DFT results

* fluorinated monoclinic HfO2(-111), with 18.3 F per nm², surface Hf atom (bonded to 3 O and 4 F, and to N of the adsorbate; 2.1 Å below the adsorbate-free surface's top heavy atom) beside intact adsorbed NH3, coverage 0.76 per nm²: r2SCAN on r2SCAN+rVV10 geometries (remark: the surface is metastable, as it has a lower form; a bond of the surface opens) Bader atomic charge q(Hf) in the electronic ground state 2.71 e, Bader charge of Hf with the core hole (hole charge included) 2.89 e
* A-lanthanum sesquioxide, (Hf_La + Al_La) complex, charge -1, atom: Hf with 5 O at 2.04 to 2.34 Å and 1 Al at 3.14 Å, part of the defect: r2SCAN ground-state q_Bader(Hf) 1.88 e